compound, symmetry, case, method, remark, result
Hg₂SSe, P3m1, +1% [0001] uniaxial strain, vdW-DF, -, "energy relative to the unstrained cell 0.463 meV/atom; uniaxial stress, positive in tension 0.476 GPa"
Si5C7, Cm, -, LDA, doubtful: it includes the strain energy of another functional's geometry, formation energy 0.42 eV per atom
CuAlSi2O6, C2/c, -, rSCAN, -, calculated band gap 2.94 eV
Zn₈S₅Se₃, P3m1, -, PBEsol, -, volume 20.4 Å³ per atom